DFT results

Task: estimate the HSE06@PBE result for monoclinic Cd3Ga2SnO8 (Cm, monoclinic).
Answer: calculated direct band gap 2.122 eV

Q: What does GFN1-xTB (tight binding) give for 14H-SiC (P3m1) (-3.6% biaxial strain in the (0001) plane, other dimensions held)?
A: The total energy per atom referenced to zero strain is 51.78 meV/atom and the direction-averaged in-plane stress σip (positive for tension) is -21.96 GPa.